First-principles data

- reduced-density amorphous InGaZnO$_{4}$ (ρ = 5.24 g cm⁻³), O atom (neighbours In at 2.12 Å (which has 4 O), In at 2.15 Å (5 O), Zn at 2.15 Å (4 O); 2.22 Å from the defect) at an O vacancy (charge +2; the missing O was bonded to 1 In, 1 Ga and 1 Zn; nearest metals In at 1.8 Å, Zn at 2.1 Å, Ga at 2.5 Å, Zn at 2.8 Å and Zn at 3.1 Å): r2SCAN with half a core hole (remark: such values missed their lab check; a learned potential made the glass; includes a lasting rearrangement of the glass) chemical shift of the O K absorption edge onset vs. the same atom with the defect absent -0.97 eV, O K-edge absorption centroid shift relative to the same atom without the defect -0.91 eV
- the gas-phase dissociation SbMe2(OSiMe3) → SbMe2 + OSiMe3: r2SCAN-D4//ωB97X-D3(BJ) (remark: not checked against measurements) bond strength (BDE, 0 K) 3.52 eV
- In$_{2}$O$_{3}$ in the amorphous state, O atom (bonded to 4 In at 2.12 to 2.38 Å), pristine, quenched model 5: r2SCAN with semicore states (remark: such values missed their lab check; a learned potential made the glass) electric quadrupole coupling constant C_Q of the O-17 nucleus -1.98 MHz
- ordered In$_{0.25}$Al$_{0.75}$As (P$\bar{4}$3m, No. 215), Cr atom occupying an In lattice site, ordered alloy: HSE06 (remark: less sure for a partly filled d or f shell; this method missed its lab check) trap level E$_{t}$ − E$_{v}$ (0/+) 0.21 eV, trap depth E$_{c}$ − E$_{t}$ (0/+) 1.94 eV, trap level E$_{t}$ − E$_{v}$ (-/0) 0.94 eV, trap depth E$_{c}$ − E$_{t}$ (-/0) 1.21 eV